First-principles data

The band of the bend of OH bonded to Hf and Zr (the higher in wavenumber of 2 such; one mode per cell) at the reacting site after the step Hf-O-H* + Zr(NMe2)4 → Hf-O-Zr(NMe2)3* + HNMe2 (earlier: HfCl4 binds at O-H and loses Cl as HCl, then H2O replaces the grafted group's Cl with OH, releasing HCl (three times)) on α-cristobalite SiO2(101) with 4.9 single silanols per nm² (1.6 nm² cell) was studied in r2SCAN+rVV10 (remark: not checked against measurements; the product may have lower forms), where its infrared intensity per cell for polarization perpendicular to the surface equals 0.3 km/mol.